PbCdO$_2$ (P4mm), at 1.5 GPa by rev-vdW-DF2 -> unit-cell parameter a 4.251 Å, unit-cell parameter c 3.750 Å, D$_{calc}$ 8.615 g/cm3, average nearest-neighbor distance 2.263 Å, shortest Cd–X distance (X in the first shell) 2.215 Å, longest Cd–X distance (X = first-shell neighbor) 2.215 Å
barium titanium sulfide (R3m) by DFT-PBE -> reciprocal of the direction-averaged inverse hole effective mass 0.529 mₑ, shear modulus (VRH average) 23.21 GPa, Young's modulus E in the Hill approximation 61.01 GPa, relative total energy (Amm2 phase taken as zero) -1.07 meV atom⁻¹, Voigt-Reuss-Hill Poisson ratio ν$_{VRH}$ 0.314